Computed values

Calculations on C14H26CoO6 (space group P-1) with r²SCAN+rVV10 yield an energy offset ΔE to the next same-spin valence band of 0.26 eV and an energy distance to the opposite-spin VBM of 0.37 eV.
With r²SCAN shifted to the HSE06 gap, we obtain for PbTiO3 (lead titanate) (space group R-3c) a refractive index perpendicular to the c axis at 589 nm of 2.76 and a RI at 589 nm (along c) of 2.75. As measured, PbTiO3 (tetragonal, P4mm) has a refractive index of 2.5715 (in the basal plane, 293 K) and a refractive index of 2.569 (along c, 293 K).
Calculations on TbIrGe (space group Pnma) with DFT (r2SCAN) yield a formation energy from the elements of -1.0 eV/atom.
Calculations on C7H8S3 (space group P212121) with hybrid DFT (HSE06) yield a calculated minimum vertical gap between the valence and conduction bands of 4.43 eV and a calculated band gap in the presence of spin-orbit coupling of 4.42 eV.
With DFT (r2SCAN), we obtain for CaIr6Ga12 (space group R-3m) a cell volume per atom of 17 Å3/atom.
Calculations on Ca3Au (space group P21/m) with DFT (r2SCAN) yield a formation energy from the elements of -0.5 eV/atom.
With DFT (r2SCAN), we obtain for Sc5Ge2Sb2 (space group Cmce) an average volume of scandium atoms by Bader partitioning of 12.3 Å3, an average volume of germanium atoms by Bader partitioning of 29.5 Å3 and an average volume of antimony atoms by Bader partitioning of 38.8 Å3.
With DFT (r2SCAN), we obtain for BaWN3 (space group C2/m) a band-gap shift per unit pressure of 5.2 meV/GPa, a calculated dE_g/d ln V of -0.58 eV, a calculated logarithmic volume derivative of the minimum direct bandgap of -0.24 eV and a modulus of hydrostatic compression of 112 GPa.